Calculated properties

## Sc3AsSe3Te3 [R3m]
HSE06+D3(BJ) results
calculated band gap: 0.71 eV

## Nb2MoRu [P4/mmm]
RPA@r2SCAN results
formation energy: -0.28 eV per atom

## YZn2Si [Amm2], at the lattice parameters of YZn2Ga
r2SCAN meta-GGA results
mean distance to the nearest neighbour: 2.617 Å
mean distance from the Si site to its 5 nearest neighbours: 2.634 Å

## ZrRuCl6 [P31m]
r2SCAN+rVV10 results
volume: 24.5 Å³ per atom